DFT results

Cs2K2ZnP2 (R-3m) by DFT-PBEsol → formation enthalpy -0.36 eV atom⁻¹
TiVRu2N2 (Imm2) by hybrid DFT (HSE06) → formation enthalpy -0.59 eV atom⁻¹
Hf4NiAl (I422) by DFT (r2SCAN) → formation enthalpy -0.26 eV atom⁻¹
InCoIrLu (No. 216) by DFT-PBEsol → formation enthalpy -0.36 eV atom⁻¹
CdIn2GeSb3As (Cm) by DFT-PBEsol → formation enthalpy -0.02 eV atom⁻¹
HgLiFrTeSe (No. 20) by r2SCAN+SOC → formation enthalpy -0.97 eV atom⁻¹
Hf3Ba4O10 (No. 139) by OFR2 → formation enthalpy -3.44 eV atom⁻¹
Bi2NbTaO10 (No. 38) by N12 (remark: doubtful: it includes the strain energy of another functional's geometry) → formation enthalpy -1.60 eV atom⁻¹
Ba4PO (P2/m) by DFT (LDA) (remark: doubtful: it includes the strain energy of another functional's geometry) → formation enthalpy -1.25 eV atom⁻¹
AgFrS (No. 63) by r2SCAN+rVV10 → formation enthalpy -0.80 eV atom⁻¹
indium sulfide bromide (No. 156) by r2SCAN+rVV10 → formation enthalpy -1.01 eV atom⁻¹
SbTe2 (No. 12) by HSE06+D3(BJ) → formation enthalpy -0.07 eV atom⁻¹